{"formula": "hafnon (hafnium silicate)", "xc": "HSE06", "net magnetic moment μ [μ_B/atom]": 0.00}
{"formula": "AlScB4", "sg": "Cmmm", "xc": "r2SCAN+rVV10", "net magnetic moment μ [μ_B/atom]": 0.00}
{"formula": "ZnRhSc", "sg": "Pnma", "xc": "r2SCAN", "net magnetic moment μ [μ_B/atom]": 0.00}
{"formula": "spinel magnesium gallate", "sg": "Fd-3m", "xc": "r2SCAN", "net magnetic moment μ [μ_B/atom]": 0.00}
{"formula": "GeSi2Se6", "sg": "C2/c", "xc": "r2SCAN+rVV10", "net magnetic moment μ [μ_B/atom]": 0.00}
{"formula": "CaV3O8", "sg": "P21/m", "xc": "r2SCAN", "net magnetic moment μ [μ_B/atom]": 0.00}
{"formula": "Mo12CrIn11O48", "sg": "Cmmm", "xc": "r2SCAN+U", "remark": "the magnetic order is undecided", "net magnetic moment μ [μ_B/atom]": 0.21}
{"formula": "CaGaGeH", "sg": "P3m1", "xc": "r2SCAN", "net magnetic moment μ [μ_B/atom]": 0.00}